crystal & symmetry & case & method & result & experimental value \\
\hline
PbSn & Pmna & - & LDA & mean density of states in a window of roughly ±0.2 eV centred on E$_F$ 0.139 states/eV per atom & - \\
tetragonal cesium rubidium sulfide (Cs$_3$RbS$_2$) & P$\bar{4}$m2 & pressurized to 0.5 GPa & r2SCAN & relative volume variation -2.927 % & - \\
cubic intermetallic PtPdAl$_2$ & Fm$\bar{3}$m & - & vdW-DF-cx & V/N 14.3 Å^3/atom & - \\
NaCl-type CdS & - & ε$_{biax}$ = +2% in the (001) plane & GW (G0W0 from HSE06) & theoretical smallest direct gap 2.697 eV & unstrained CdS (P63mc): band gap 2.42 eV (bulk) \\
orthorhombic GeNb$_3$C$_3$Sn & Pmm2 & (001) plane strained biaxially by +1.5%, remaining dimensions unchanged & r2SCAN+rVV10 & average nearest-neighbor distance 2.167 angstrom; shortest C–neighbor distance in the first coordination shell 2.044 angstrom; maximum first-shell bond length around carbon 2.198 angstrom & - \\
tetragonal Rb$_2$CdF$_2$Cl$_2$ & I4/mmm & pressurized to 1.5 GPa & AM05 & V/N 23.1 Å^3/atom & - \\
chalcopyrite MgGeP$_2$ & - & - & PBEsol & theoretical smallest direct gap 1.294 eV & MgGeP2 (sphalerite, F-43m): band gap 2.0 eV \\
tetragonal intermetallic Fe$_2$PtPd & P4/mmm & (001) plane strained biaxially by +2.4%, remaining dimensions unchanged & HSE06 & min. optical phonon freq. at Γ (imag. as negative) 109.0 1/cm & - \\